DFT results

freestanding (001)-oriented HfO2 thin film 3 cation layers thick, cut from the ferroelectric orthorhombic Pca2_1 phase, polar axis along c, 2 H2O adsorbed on each surface and 1 H⁺ transferred from the positive to the negative surface per 26 Å² cell by r2SCAN+rVV10 (remark: not checked against measurements) → expansion (+) or contraction (−) of the 1–2 cation layer spacing relative to bulk (numbering starts at the face the polarization points toward) 0.1 %, expansion (+) or contraction (−) of the 2–3 cation layer spacing relative to bulk (numbering starts at the face the polarization points toward) -0.8 %